DFT results

r2SCAN run on Sn2SSe2Te (No. 12), chlorine at the tellurium position, 1/4 substitution finished: theoretical energy separation between the highest filled and lowest empty states = 0.000 eV
HSE06+D3(BJ) run on Zr3HfS6Se2 (No. 10), tantalum at the zirconium position (site 3 of 3), 1/6 substitution finished: theoretical energy separation between the highest filled and lowest empty states = 0.000 eV
r2SCAN run on CaSb (No. 189) finished: theoretical energy separation between the highest filled and lowest empty states = 0.000 eV
BEEF-vdW run on HCuTlSeO5 (P21/m), Sn substituting for Tl, 1 in 4 (remark: not the ground state) finished: theoretical energy separation between the highest filled and lowest empty states = 0.000 eV
rMS-RPBEl run on Hg4BeSe5 (No. 82) finished: theoretical energy separation between the highest filled and lowest empty states = 0.000 eV
HSE06 run on Hg2Cd2MgTe5 (No. 8), vanadium at the cadmium position (site 2 of 2), 1/6 substitution finished: theoretical energy separation between the highest filled and lowest empty states = 0.823 eV, cell spin magnetic moment = 3 μB, largest local spin magnetic moment μ_spin = 2.715 μB
DD-RSH-CAM run on Hf3Sr2BaO9 (No. 123), yttrium at the hafnium position (site 1 of 2), 1/6 substitution finished: theoretical energy separation between the highest filled and lowest empty states = 0.000 eV
PBEsol run on Ta3Nb5P8 (P1) finished: theoretical energy separation between the highest filled and lowest empty states = 0.000 eV